Nb3TiC2Ge2(11-20) slab (space group P3m1), film thickness 7.9 Å / HSE12s / computed bandgap energy 0.0 eV
Pt3Te2 (space group R32), (10-10) surface, 7.8 Å film / r2SCAN meta-GGA / computed bandgap energy 0.0 eV
MgCdHg3S5(11-20) slab (space group R3m), film thickness 6.2 Å / DFT (PBEsol) / computed bandgap energy 1.4 eV
Li2O (lithium oxide) (space group P4_2/mnm), (001) facet, film thickness 18.4 Å / optB88-vdW / computed bandgap energy 3.2 eV [lab value: bulk Li2O (Fm-3m): band gap = 8.0 eV (single crystal)]
IrIn2BiO8(010) slab (space group Cmmm), film thickness 3.5 Å / HSE06 hybrid DFT (remark: not the ground state) / computed bandgap energy 1.1 eV
Na3LiCa4Tl4Sn4 (space group P-43m) / optB88-vdW / computed bandgap energy 0.2 eV
CoSi (cobalt monosilicide) (space group P2_1/c), (001) facet, film thickness 9.0 Å / HSE06 hybrid DFT / computed bandgap energy 0.0 eV
FrLi2AgS2 (space group C2/m) / r2SCAN meta-GGA / computed bandgap energy 2.8 eV
ScCoH3 (space group Cmcm), (100) surface, 6.9 Å film / HSE06 hybrid DFT / computed bandgap energy 0.6 eV
Na5HCl4 (space group R-3m), (11-20) surface, 7.8 Å film / DFT (PBEsol) / computed bandgap energy 3.1 eV
inverse Heusler Mn2CoSb / HSE06 hybrid DFT (remark: doubtful) / computed bandgap energy 0.0 eV
CuIn4(001) slab (space group P4/nbm), film thickness 17.3 Å / HSE06 hybrid DFT / computed bandgap energy 0.0 eV
NiTi (space group Pnma), (010) surface, 8.1 Å film / HSEsol / computed bandgap energy 0.0 eV [lab value: bulk NiTi (austenite, Pm-3m): band gap = 0 eV (metallic, no gap)]
Y2Pd3Pt3Si (space group P1) / HSE06 hybrid DFT / computed bandgap energy 0.0 eV
Co2N (dicobalt nitride) (space group Pnnm), (100) facet, film thickness 8.4 Å / WC / computed bandgap energy 0.0 eV
ScPt3Ga3 (space group R-3) / optPBE-vdW / computed bandgap energy 0.0 eV
Co2Si (dicobalt silicide) (space group Pnma), (110) facet, film thickness 5.8 Å / HSE06 hybrid DFT / computed bandgap energy 0.0 eV [lab value: bulk Co2Si (Pnma): band gap = 0 eV (metallic, no gap)]
La2PdCuGe2(11-20) slab (space group P-6m2), film thickness 8.6 Å / DFT-LDA / computed bandgap energy 0.0 eV
KCO2H (space group Cmcm) / HISS / computed bandgap energy 7.0 eV
Ba2CdZnO2S2(11-20) slab (space group P3m1), film thickness 4.1 Å / HSE06 hybrid DFT / computed bandgap energy 3.5 eV
SrInClBr2 (space group P2_1/m) / TASK / computed bandgap energy 4.6 eV
NbCrC2 (space group P4/mmm) / PBEsol+SOC / computed bandgap energy 0.0 eV
AgBSe2 (space group P-1) / N12-SX / computed bandgap energy 1.8 eV
MgZr3N4 (space group I4/mmm), (100) surface, 9.0 Å film / HSE06 hybrid DFT / computed bandgap energy 0.0 eV